Computed values

ErPd3S4 (Pm-3n) by r2SCAN → V/N 18.4 Å3/atom
Bi2AlS4Br (Pm) by r²SCAN+D4 → net magnetization 0.00 μ_B/atom
Ba6Hf5S16 (I4/mmm) by HSE06 → computed min. direct gap 1.75 eV, computed E_gap with SO coupling 1.32 eV
HfTaC (F-43m) by r2SCAN → V/N 14.9 Å3/atom
Mg3Pt(10-10) (P63cm) by r2SCAN → γ_surf 1.06 J/m²
Ti3Pb (P63/mmc) by r2SCAN → net magnetization 0.00 μ_B/atom
beta-CaSiO3 (P-1) by QSGW → minimum direct band gap (QSGW) 9.83 eV
L12 TiIr3 by r2SCAN → density 18.16 g cm⁻³, ΔE vs. competing phases -106 meV atom⁻¹, cohesion energy 7.30 eV per atom, electronic density of states at the Fermi level N(E_F) 0.67 per eV per atom